According to GGA-PBEsol, trigonal BaSi2 (P-3m1) has a near-Fermi-level density of states (DOS, window half-width ≈ 0.2 eV) of 0.379 states/eV per atom and a mean magnitude of the group velocity on the Fermi surface of 5.820 10⁵ m/s.